According to VASP (PBEsol with hybrid band edges), aluminum-doped 4H-SiC with a doping concentration of 10^18.8 cm⁻³, grown at 1350 °C, an anion share of 1 and a hydrogen pressure of 10^−1 bar (remark: hydrogen from H2 or its compound with the anion, whichever gives it the lower chemical potential) has a log10 of the holes per cm³ of 16.47, an acceptor level of 0.354 eV, a log10 of the compensating charge per cm³ of 15.29 and a supersaturation of -0.0579 eV.